When the Hf_Ga-Mg_Ga complex in monoclinic Ga2O3 (charge +1, spin 1/2, on the Ga site with 6 O at a mean 2.00 Å and the Ga site with 6 O at a mean 2.00 Å, about C1 symmetry) is calculated with r2SCAN on HSE06 geometries, the total spin population on the Ga atoms is -0.02 electrons, the total spin population on the Hf atoms is 0.00 electrons, the total spin population on the Mg atoms is 0.00 electrons and the total spin population on the O atoms is 1.02 electrons.